Simulation summary

- O4SZn (Pnma): r2SCAN (remark: has imaginary modes) most imaginary phonon frequency -43 cm⁻¹, largest phonon frequency in the Brillouin zone 1249 cm⁻¹, maximum longitudinal phonon frequency at the Gamma point 1249 cm⁻¹
- O2Si (Fd-3m): r2SCAN (remark: has imaginary modes) most imaginary phonon frequency -88 cm⁻¹, largest phonon frequency in the Brillouin zone 1291 cm⁻¹, maximum longitudinal phonon frequency at the Gamma point 1291 cm⁻¹
- Sr3Lu2O6 (I4/mmm): r2SCAN (remark: has imaginary modes) most imaginary phonon frequency -130 cm⁻¹, largest phonon frequency in the Brillouin zone 726 cm⁻¹, maximum longitudinal phonon frequency at the Gamma point 704 cm⁻¹
- CaIn2As2O7 (R32): r2SCAN (remark: has imaginary modes) most imaginary phonon frequency -56 cm⁻¹, largest phonon frequency in the Brillouin zone 887 cm⁻¹, maximum longitudinal phonon frequency at the Gamma point 887 cm⁻¹
- K2S2O6 (P321): r2SCAN (remark: has imaginary modes) most imaginary phonon frequency -28 cm⁻¹, largest phonon frequency in the Brillouin zone 1286 cm⁻¹, maximum longitudinal phonon frequency at the Gamma point 1286 cm⁻¹
- Sc5Se4Te (Immm): r2SCAN (remark: has imaginary modes) most imaginary phonon frequency -38 cm⁻¹, largest phonon frequency in the Brillouin zone 289 cm⁻¹
- F4SnV (C2/c): r2SCAN+U (remark: has imaginary modes) most imaginary phonon frequency -68 cm⁻¹, largest phonon frequency in the Brillouin zone 487 cm⁻¹, maximum longitudinal phonon frequency at the Gamma point 487 cm⁻¹
- InNb3 (Pm-3n): r2SCAN (remark: has imaginary modes) most imaginary phonon frequency -57 cm⁻¹, largest phonon frequency in the Brillouin zone 200 cm⁻¹
- O8P2RhSr (C2/m): r2SCAN (remark: has imaginary modes) most imaginary phonon frequency -55 cm⁻¹
- Sb2S3 (R-3m): r2SCAN+rVV10 (remark: has imaginary modes) most imaginary phonon frequency -56 cm⁻¹, largest phonon frequency in the Brillouin zone 291 cm⁻¹
- F9NiPd2 (P321): r2SCAN+U (remark: has imaginary modes) most imaginary phonon frequency -84 cm⁻¹
- InO5SrTa (C2/c): r2SCAN (remark: has imaginary modes) most imaginary phonon frequency -22 cm⁻¹, largest phonon frequency in the Brillouin zone 880 cm⁻¹
- AgF6IrSr (P-31c): r2SCAN (remark: has imaginary modes) most imaginary phonon frequency -48 cm⁻¹, largest phonon frequency in the Brillouin zone 542 cm⁻¹, maximum longitudinal phonon frequency at the Gamma point 542 cm⁻¹
- Ca2O7SrTi2 (I4/mmm): r2SCAN (remark: has imaginary modes) most imaginary phonon frequency -130 cm⁻¹, largest phonon frequency in the Brillouin zone 854 cm⁻¹, maximum longitudinal phonon frequency at the Gamma point 792 cm⁻¹
- BiO6PdTe (P-31c): r2SCAN (remark: has imaginary modes) most imaginary phonon frequency -230 cm⁻¹, largest phonon frequency in the Brillouin zone 691 cm⁻¹
- F8InPd2 (C2/m): r2SCAN+rVV10 (remark: has imaginary modes) most imaginary phonon frequency -118 cm⁻¹
- BaCuSi2O6 (I4/mmm): r2SCAN (remark: has imaginary modes) most imaginary phonon frequency -94 cm⁻¹, largest phonon frequency in the Brillouin zone 1154 cm⁻¹, maximum longitudinal phonon frequency at the Gamma point 1154 cm⁻¹
- Ba2Bi2Ca2S (I4/mmm): r2SCAN+rVV10 (remark: has imaginary modes) most imaginary phonon frequency -30 cm⁻¹, largest phonon frequency in the Brillouin zone 389 cm⁻¹, maximum longitudinal phonon frequency at the Gamma point 389 cm⁻¹
- Ca3F2Sn (Cmcm): r2SCAN (remark: has imaginary modes) most imaginary phonon frequency -14 cm⁻¹, largest phonon frequency in the Brillouin zone 407 cm⁻¹
- Ag3F7Si (Cm): r2SCAN (remark: has imaginary modes) most imaginary phonon frequency -17 cm⁻¹, largest phonon frequency in the Brillouin zone 787 cm⁻¹, maximum longitudinal phonon frequency at the Gamma point 787 cm⁻¹
- antiperovskite CInLa3: r2SCAN (remark: has imaginary modes) most imaginary phonon frequency -242 cm⁻¹, largest phonon frequency in the Brillouin zone 386 cm⁻¹
- AsBaO6Te (P312): r2SCAN (remark: has imaginary modes) most imaginary phonon frequency -493 cm⁻¹
- BiO2Sm2 (I4/mmm): r2SCAN (remark: has imaginary modes) most imaginary phonon frequency -23 cm⁻¹
- Ca10Si3O12(SO4)3F2 (P-6): r2SCAN (remark: has imaginary modes) most imaginary phonon frequency -27 cm⁻¹, largest phonon frequency in the Brillouin zone 1200 cm⁻¹